Calculated properties

Within DD-PBE0 on HSE06 geometries, a manganese-for-aluminum substitution (Mn_Al) in aluminum nitride (AlN) (charge 0, spin 2, about C3v symmetry, nucleus: Al with 4 N at 1.89 to 1.90 Å, 3.06 Å from the atom with the most spin, mean of 3 alike) (remark: the isotropic part lacks core polarization) is found to have an isotropic ²⁷Al hyperfine coupling a of 1.66 MHz and an axial ²⁷Al hyperfine coupling b (A∥ = a + 2b) of 0.69 MHz.
An iodine-for-tellurium substitution (I_Te) in 2H-molybdenum ditelluride was studied in DD-RSH-CAM (remark: this method missed its lab check on levels), where its emission width at 300 K (hole capture at charge 0) equals 0.23 eV.
A Ga atom (bonded to 4 O; 3.40 Å from the defect) at an O vacancy holding one H (charge -1; as H on metal; the missing O was bonded to 2 Ga and 1 Zn; nearest metals Zn at 1.8 Å, Ga at 1.9 Å, Ga at 2.1 Å, Zn at 2.7 Å and Ga at 3.4 Å) in amorphous gallium-zinc oxide (1:2 Ga:Zn) was studied in HSE06 on r2SCAN geometries (remark: such values missed their lab check; a learned potential made the glass; metals trap two of the electrons, and in HSE06 such forms are almost never as stable as charge +1), where its quadrupole coupling C_Q of ⁷¹Ga equals -12.5 MHz.
Within PBE0-D3(BJ)//ωB97X-D3(BJ), the product complex of the gas-phase silylation HfI4 + SiH2Cl2 → Hf(SiHCl2)I3 + HI (singlet) (remark: not checked against measurements) is found to have an enthalpy at 298 K relative to the separated reactants of 141.6 kJ/mol.
Within DD-PBE0 on HSE06 geometries, C on O's site next to Si on Hf's site in monoclinic HfO2 in P21/c (charge -1, spin 1/2, on the O site with 4 Hf at a mean 2.20 Å, about C1 symmetry, nucleus: O with 1 Si at 1.66 Å and 2 Hf at 2.06 to 2.14 Å, 2.74 Å from the atom with the most spin) (remark: this charge is never the stable one) is found to have an isotropic ¹⁷O hyperfine coupling a of -6.43 MHz, an axial ¹⁷O hyperfine coupling b (A∥ = a + 2b) of -2.30 MHz, a quadrupole coupling eQVzz/h of ¹⁷O of -2.23 MHz and a net spin on the atom (in its Voronoi cell) of 0.014 electrons.
A Ga atom (bonded to 4 O at 1.82 to 1.87 Å) in amorphous indium-gallium oxide (1:2 In:Ga) (pristine, quenched model 4) was studied in DFT (r2SCAN) (remark: such values missed their lab check; a learned potential made the glass), where its quadrupole coupling C_Q of ⁷¹Ga equals -19.0 MHz and its field-gradient asymmetry η equals 0.88.
Within DD-r2SCAN, a tin–hydrogen defect pair (Sn_Ga–H_i) in gallium nitride (GaN) (total spin moment of 1 μB in the +1 charge state and 0 μB in the 0 charge state, with a metastable structure in the 0 charge state) (remark: one charge is never the lowest (negative U); such values missed their lab check) is found to have a vertical emission energy if radiative (electron capture at charge +1) of 0.46 eV, a vertical photoionization energy (electron release from charge 0) of 2.13 eV, a vertical emission energy if radiative (hole capture at charge 0) of 1.56 eV and a vertical photoionization energy (hole release from charge +1) of 3.23 eV.
Within PBEsol on r2SCAN geometries, interstitial indium (In_i) diffusion in zirconium diboride (ZrB2) in P6/mmm (remark: not checked against measurements; a lower path may be missing) is found to have a migration barrier (within the (001) plane) of 4.20 eV.
Within DD-r2SCAN, a beryllium–phosphorus defect pair (Be_In–P_In) in indium phosphide (InP) (ground-state structure at each charge state q) is found to have a relaxation volume (charge -1, Fermi level at the valence band top) of -32.5 Å³, a relaxation volume (charge -1, Fermi level at the conduction band bottom) of -46.6 Å³, a slope of the formation energy with tensile biaxial strain in the (001) plane (charge -1, Fermi level at the valence band top, minimum over orientations) of 94 meV/%, a slope of the formation energy with tensile biaxial strain in the (001) plane (charge -1, Fermi level at the valence band top, maximum over orientations) of 150 meV/%, a slope of the formation energy with tensile strain under uniaxial stress along [110] (charge -1, Fermi level at the valence band top, minimum over orientations) of -26 meV/% and a slope of the formation energy with tensile strain under uniaxial stress along [110] (charge -1, Fermi level at the valence band top, maximum over orientations) of 123 meV/%.
The reaction O-Sn(NMe2)3* + H2O2 → O-Sn(NMe2)2(OOH)* + HNMe2 (co-reactant's ligand exchange; following O-H* + Sn(NMe2)4 → O-Sn(NMe2)3* + HNMe2; the grafted Sn is bonded to one O of the surface) on (101) face of α-cristobalite (SiO2) bearing 4.9 single silanols (≡Si–OH) per square nanometre (in-plane supercell area of 1.63 nm²) was studied in r2SCAN+rVV10, where its length of the new Sn-O bond in the product equals 2.03 Å and its length of the new H-O bond in the product equals 0.97 Å.
the Si2Cl6* → 2 SiCl3* reaction on the mixed nickel/silicon-terminated NiSi(111) carrying 6.9 CO nm⁻² (in-plane cell area 1.16 nm²) was studied in RPBE//rev-vdW-DF2 (remark: the surface itself rearranges; only an estimate, as no saddle converged; the reactant is unbound in this method, so this means little), where its activation barrier from the adsorbed reactant equals 4.11 eV.
Within a mean-field microkinetic model on optB88-vdW//rev-vdW-DF2 (worse than guessing on published processes), thermal atomic layer deposition of Pt on Pt(111) from PtF6 and HCHO, with PtF6 dosed first (doses: 10 Pa for 2 s then 100 Pa for 10 s, with 5 s purges) (remark: this model missed its lab check; no growth of Pt; that may be false, as this functional puts deposition too far uphill) is found to have a net Pt growth per cycle (200 °C) of 0.00 atoms/nm².
a free-standing (11-20) film of 8 cation layers cut from hexagonal (P-3m1) La2O3 (indexed on a 3.9 × 3.9 × 6.1 Å cell, with 2 HF taken up on each face per 41 Å² cell) was studied in HSE06 on r2SCAN+rVV10 geometries (remark: this method missed its lab check; sensitive to the arrangement of H; the k-mesh can miss a band edge), where its ionisation energy (from the bulk band edge, mean of both faces) equals 5.78 eV.
BP (F-43m) with 3.12% of the P atoms replaced by Se (1.3×10²¹ cm⁻³) (periodic neutral impurities, r2SCAN lattice of the undoped host, spin-orbit coupling neglected) was studied in TASK on r2SCAN geometries (remark: not checked against measurements), where its Fermi level above the conduction band edge equals 0.305 eV.
In_Al in RuAl(110) (Al/Ru-terminated, site depth 2.1 Å) was studied in RPBE on rescaled rev-vdW-DF2 geometries (remark: the same calculation in rev-vdW-DF2 missed its lab check on pure metals), where its substitution energy (In taken from gaseous InH3 minus 3/2 H2, Al returned to solid Al) equals 0.41 eV and its segregation energy (from the like site 4.2 Å deep, negative if this site is favored) equals -0.02 eV.
Within r2SCAN+rVV10, one triplet O2 molecule in amorphous Si40O70 (SiOₓ, x = 1.75) (at one cell's bottleneck, in a ring of 7 Si and 6 O atoms, centred 2.16 Å from the nearest atom of the undisturbed glass, closest contact O to O 2.48 Å) (remark: the glass is a bond-switching model; the search can miss sites where the gas takes an electron or reacts) is found to have a length of the hop over the barrier of 5.9 Å, a largest net move of an atom of the glass in the hop over the barrier of 0.1 Å, a barrier of that single hop from its shallower side (at coarser settings) of 1.00 eV and a barrier of that single hop from its deeper side (at coarser settings) of 1.15 eV.
Within hybrid DFT (HSE06), O vacancy in the vicinity of the a-Al2O3/a-HfO2 interface (layer: amorphous HfO2, distance from interface 1: 5.5 Å, bonded atoms: 3 Hf) (remark: one site in one model) is found to have a net spin moment (charge state +1) of 1 μB, a shortest distance across the vacancy, Hf-Hf (charge state +1) of 3.69 Å and a largest Hirshfeld spin of one atom, on Hf (charge state +1) of 0.50 μB.
SiClN(CH3)2 on Si-terminated HfSi(210) (b < c < a setting) was studied in rev-vdW-DF2, where its net Bader charge on the adsorbate equals -0.45 e, its work function change on adsorption (one adsorbate per 1.07 nm²) equals -0.14 eV and its highest harmonic wavenumber of the adsorbate equals 3018 cm-1.
A carbon–zirconium defect pair (C_Al–Zr_Al) in sapphire (alumina) (charge +1, spin 1/2, about C3 symmetry, nucleus: Al with 6 O at 1.82 to 2.14 Å, 3.19 Å from the atom with the most spin, mean of 3 alike) was studied in r2SCAN on HSE06 geometries (remark: this charge is never the stable one; the isotropic part lacks core polarization), where its isotropic ²⁷Al hyperfine coupling a equals 12.7 MHz and its axial ²⁷Al hyperfine coupling b (A∥ = a + 2b) equals 1.36 MHz.
Within r2SCAN ΔSCF on HSE06 geometries, an Al atom (bonded to 4 O at 1.76 to 2.19 Å and 1 S at 2.16 Å; bonded to the added S; 3.1 Å into the amorphous Al2O3 from the interface) at an O vacancy with added S (charge 0; 5.3 Å into the amorphous Al2O3 from the interface) in a stack of a-Al2O3/a-InGaZnO4 stack (remark: atoms' shifts narrowly missed their lab check; one small model of the interface; the frozen core made Al's shifts 12% off in test molecules) is found to have a core-level Al 2p binding-energy shift (relative to the same atom without the defect) of -0.30 eV.
Within PBEsol on rescaled r2SCAN geometries, a free-standing 0.93 nm thick (0001) film of titanium (Ti) in P6_3/mmc (4-atomic-layer-thick film) (remark: the relaxation wasn't fully converged; functionals differ widely on its moments) is found to have a density of states at the Fermi level of 1.76 states/(eV atom).
Within ωB97M-V//ωB97X-D3(BJ), the reactant complex of the gas-phase oxidative addition Mo(CO)5 + H2S → MoH(SH)(CO)5 (singlet) (remark: not checked against measurements) is found to have an enthalpy at 298 K relative to the separated reactants of -94.3 kJ/mol.
Within hybrid DFT (HSE06), H at an interstitial site in amorphous Sn-Zn oxide (Sn:Zn = 2:1 at. ratio) (average over sites, Fermi energy at the conduction band bottom, with respect to ½H2) (remark: a learned potential made the glass; not checked against measurements; some of its traps are shallow in r2SCAN, and may ionise in a larger cell) is found to have a formation energy (charge -1) of 0.45 eV.
Ru at the coincidence interface of Rh(111) with β-Si3N4(0001) (one solute atom per 1.56 nm², matched at 25:3 surface cells, rotated by 30°, Si3N4 strained by 2% and 2%) was studied in RPBE (remark: the same calculation in r2SCAN missed its lab check; an idealized interface, with no sites tried inside the Si3N4; the fracture surfaces are metastable; includes a transfer of charge that parted faces wouldn't have), where its Rice-Wang change in the work of separation per solute atom (negative if embrittling) (solute on the Si3N4 fracture surface) equals 1.75 eV.
Within HSE06 on r2SCAN geometries, a Zn atom (bonded to 4 O; 3.65 Å from the defect) at an O vacancy with one H 2.4 Å away (charge -1; as H on metal; the missing O was bonded to 2 Ga and 1 Zn; the metals nearest to the vacant site are Zn at 1.4 Å, Ga at 1.4 Å, Ga at 2.0 Å, Zn at 3.4 Å and Zn at 3.7 Å) in a-InGaZnO4 obtained at a quenching rate of 3 K ps⁻¹ (remark: such values missed their lab check; a learned potential made the glass; it may ionize in a larger cell; metals trap two of the electrons, and in HSE06 such forms are almost never as stable as charge +1) is found to have a quadrupole coupling C_Q of ⁶⁷Zn of 28.1 MHz.
Within PBE0-D3(BJ)/SMD//B3LYP-D4, the aqueous Zr(OH)3-OZr(OH)3 + OH⁻ reaction (Zr–O cleavage, ZrO2 cluster model) (1 M etchant, +4 explicit H2O, hydrolytic cleavage) (remark: this method missed its lab check; the change with temperature is unreliable; the metal has fewer neighbors than in many solids, so may react far more easily than its film; the metal may hold too few waters; ωB97M-V's barriers on metals are below measured ones; forms with a further bridge, which can be much lower, were left out) is found to have a log10 of the Eyring rate per bond in s⁻¹ (80 °C, 1 mol/L of etchant) of 7.4.
Within r2SCAN+rVV10, a shorted capacitor of tetragonal (P42/nmc) HfO2 (100) between RuAl(110) electrodes (8 cation planes thick, clamped to the polar phase's lattice, pseudocubic indices, fourfold axis in the plane along the polar phase's long axis, CsCl-type RuAl strained to fit the film, abrupt single-domain model, at the wider of its two interfaces) (remark: not checked against measurements; the film's middle turned polar; the film reconstructed here) is found to have an areal density of contacts from the film's O to the electrode's Al of 8.9 per nm², a shortest length of contacts from the film's O to the electrode's Al of 1.83 Å, a mean length of contacts from the film's O to the electrode's Al of 1.94 Å, an areal density of contacts from the film's O to the electrode's Ru of 8.9 per nm², a shortest length of contacts from the film's O to the electrode's Ru of 2.15 Å and a mean length of contacts from the film's O to the electrode's Ru of 2.24 Å.
the Cl_O defect in a-In-Ga-Zn-O with a cation ratio of In:Ga:Zn = 2:1:2 (fourfold O site in the pristine host, with Ga at 1.82 Å and In at 2.17, 2.27 and 2.31 Å) was studied in HSE06 (relaxed in HSE06) (remark: a learned potential made the glass; not checked against measurements; one site in one model), where its Fermi level, counted upwards from the conduction band minimum, at which the ion takes two electrons and parts into a neutral O vacancy and a distant ion (charge +1) equals 0.57 eV.
a parallel bilayer of CdCl2 on GaSe in AbbA BcA stacking (sites lettered from the bottom, anions in capitals, strained to a common lattice) was studied in rev-vdW-DF2 with spin-orbit coupling (remark: not checked against measurements), where its valence band maximum relative to the vacuum above (at 0.25 of the way from Γ to K) equals -5.910 eV, its share of the valence band maximum on layer 1 from the bottom equals 97 %, its share of the valence band maximum on layer 2 from the bottom equals 3 %, its conduction band minimum relative to the vacuum above (at Γ) equals -4.369 eV, its share of the conduction band minimum on layer 1 from the bottom equals 51 % and its share of the conduction band minimum on layer 2 from the bottom equals 49 %.
a 5-layer MoSe2 stack with stacking sequence AbA CaC BcB CaC AbA from bottom to top (stacking listed bottom to top, anions in uppercase) was studied in rev-vdW-DF2 with spin-orbit coupling (remark: not checked against measurements), where its calculated band gap equals 0.88 eV.
Within DD-r2SCAN, an aluminum–carbon defect pair (Al_Si–C_Si) in beta-silicon nitride (ground-state structure at each charge state q) (remark: not checked against measurements) is found to have a lowest principal value of the elastic dipole (positive if it expands the crystal) (charge -1, Fermi level at the valence band top) of -12.3 eV, a middle principal value of the elastic dipole (positive if it expands the crystal) (charge -1, Fermi level at the valence band top) of -9.7 eV and a highest principal value of the elastic dipole (positive if it expands the crystal) (charge -1, Fermi level at the valence band top) of -9.6 eV.
an excess Mo atom in non-crystalline La2O3 (q = +1 e, averaged over the simulation cells) was studied in HSE06 on r2SCAN geometries (remark: not checked against measurements; a learned potential made the glass; a saddle is unconfirmed; a lower path may be missing), where its barrier to migrate 10 Å from its lowest site equals 3.03 eV.